First-principles data

Formula, Symmetry, Functional, Remark, Result
Zn3Pt2Ir, Cmmm, r²SCAN, -, nearest-neighbour bond length d(Ir–Zn) 2.60 Å; nearest-neighbour bond length d(Pt–Zn) 2.60 Å
FeMnSi2, P4/mmm, r²SCAN, "metallic, and in good metals electrons carry most of the heat", "B/G ratio 2.13; longitudinal wave velocity 7.83 km s⁻¹; transverse wave speed c_T 4.21 km s⁻¹; mean sound velocity v_m 4.70 km s⁻¹; Θ_D 641 K; κ_L,min 1.9 W/mK"
ZnPt2Y6, Immm, r²SCAN, -, reflectivity (450 nm) 52 %; reflectivity (550 nm) 53 %; reflectivity (633 nm) 55 %; reflectivity (650 nm) 55 %
Ga4Cu3NiLa2, P-4m2, r²SCAN, -, real part of the dielectric constant at a wavelength of 633 nm -4.9; imaginary relative permittivity (2nk) at 633 nm 15
V2P3O12, P-1, r2SCAN+U, -, electron effective mass at 10° from [1−10] 5.8 m0; electron effective mass at 6° from [111] 9.7 m0; electron effective mass at 21° from [10−1] 17 m0
CaHfSi2O7, C2, r²SCAN, -, zz component of the Ca electric-field-gradient tensor in its principal axis system 5.77 ×10²¹ V/m²; Ca quadrupolar asymmetry parameter η_Q 0.47; unsigned quadrupole coupling constant (QCC) of Ca 5.69 MHz; highest ν_NQR(Ca) 1.19 MHz; zz component of the Hf electric-field-gradient tensor in its principal axis system 14.1 ×10²¹ V/m²; Hf quadrupolar asymmetry parameter η_Q 0.98
AlGa5Y, P4/mmm, r²SCAN, -, imaginary part of the interband dielectric function at 0.5 eV 59; imaginary part of the interband dielectric function at 0.75 eV 59; imaginary part of the interband dielectric function at 1 eV 62; imaginary part of the interband dielectric function at 1.25 eV 69; imaginary part of the interband dielectric function at 1.5 eV 59; imaginary part of the interband dielectric function at 2 eV 40
PuO2H2Br, P21/m, r²SCAN, -, formation energy per atom -2.0 eV per atom